Computed values

Ti(0001) on a Gd3NbO7(100) substrate; r2SCAN+rVV10 (remark: this method failed a lab check: work of separation); work of separation (WoS) 2.49 J/m^2
YOF(0001)–Nb(110) interface; r2SCAN+rVV10; interfacial spacing d 2.32 Å
amorphous AlNbO4/4H-SiC insulator-semiconductor interface; r2SCAN with hybrid band edges (remark: a learned potential made the glass); valence-band offset (semiconductor minus the insulator) 2.782 eV
ScNiBi(110) on an In4Te3(010) substrate; r2SCAN+rVV10; work of separation (WoS) 1.23 J/m^2; shortest distance across the interface 2.56 Å; dipole-induced potential shift at the interface -0.53 eV